Computed values

r2SCAN+rVV10 gives monoclinic Al$_2$O$_7$Si$_2$ [C2/c, monoclinic] a largest eigenvalue of κ$_{lat}$ (r2SCAN, phonon BTE, T = 300 K) of 24.01 W/m·K.
DFT-r2SCAN predicts that the (310) surface of Zr3Ni3Sb4 [I-43d] (no spin) has a surface energy σ of 1.40 J/m^2.